We ran r2SCAN+rVV10 on monoclinic C14H10F4I2N6 [P21/c] and found that its occupation n_2p per C atom is 2.5, its mean energy of the filled carbon 2p states measured from the valence band edge is -5.74 eV, its occupation n_1s per H atom is 0.6, its mean energy of the filled hydrogen 1s states measured from the valence band edge is -6.78 eV, its occupation n_2p per N atom is 3.8 and its mean energy of the filled nitrogen 2p states measured from the valence band edge is -4.71 eV.